Calculated properties

r²SCAN+D3(BJ)-ATM gives Sc₅N₄ (space group R-3m, no. 166) a heat of formation of -2.02 eV atom⁻¹.
SG4 gives ZrScSi₂As₂ (space group P4mm, no. 99) a minimum optical phonon frequency ω_min at the Γ point (imaginary modes negative) of 86.53 cm⁻¹.
PBEsol gives ordered MgZn₀.₅Cd₀.₅PtO₄ (space group Imm2, no. 44) (under uniaxial strain of -1% in the [010] direction) a calculated smallest direct gap of 0.919 eV.
WC gives Cs2PdF3Cl (space group Amm2) a calculated smallest direct gap of 1.802 eV.
MACE-MPA-0 (machine-learned potential) predicts that In2AlGa3N6 (space group P1) has a mean atomic volume of 12.7 Å^3/atom.
SOGGA gives Hg₃BeTe₂S₂ (space group Cmm2, no. 35) a largest normal-mode wavenumber at the simulation cell's Brillouin-zone center of 544.7 cm⁻¹.
WC predicts that SnCuIn (space group F-43m, no. 216) has a heat of formation of -0.04 eV atom⁻¹.
PBEsol predicts that InAl₃As₃Bi (space group P3m1, no. 156) has a heat of formation of -0.19 eV atom⁻¹.
LDA predicts that Ga₂ZnSiAs₂P₂ (space group Fmm2, no. 42) has a mean atomic volume of 20.3 Å^3/atom.
WC predicts that TiTaPdAl3 (space group Amm2) has a heat of formation of -0.46 eV atom⁻¹.
r²SCAN+D3(BJ)-ATM gives Zn₅MgS₃Se₃ (space group P3m1, no. 156) (+1.2% (0001) biaxial strain) a one-third of the trace of the high-frequency dielectric tensor of 5.514, a long-wavelength refractive index n∞ averaged over polarisation directions of 2.348 and a signed birefringence (nε − nω) of -0.029.
HSE06 gives Mo₂N (space group R-3m, no. 166) a minimum optical phonon frequency ω_min at the Γ point (imaginary modes negative) of 133.1 cm⁻¹.